First-principles data

(112)[1-10] symmetric tilt GB of θ-CuAl2 with an interstitial C solute, 1 solute atom per 0.83 nm² | RPBE (remark: not checked against measurements) | segregation energy at the most stable site, relative to an interstitial site in bulk CuAl2 (negative = favourable): -0.28 eV
interstitial B at the coincidence interface of Al-terminated θ-CuAl2(001) with two sheets of graphene, one solute atom per 1.08 nm², matched at 3:20 surface cells, rotated by 15°, graphene strained by 3.5% and -0.4% | rev-vdW-DF2 (remark: not checked against measurements; an idealized interface, with no sites tried inside the graphene) | segregation energy at the most stable site, relative to an interstitial site in bulk CuAl2 (negative = favourable): 0.08 eV
interstitial F at the metastable form of the coincidence interface of Al-terminated θ-CuAl2(001) with Ta-terminated WC-type TaN(0001), interfacial solute density of one atom per 1.08 nm², 3:15 surface cells in coincidence at 15°, TaN side strained by 0.1% and -3.7% | r2SCAN (remark: not checked against measurements; an idealized interface, with no sites tried inside the TaN; the clean interface may be only metastable) | segregation energy at the most stable site, relative to an interstitial site in bulk CuAl2 (negative = favourable): -0.84 eV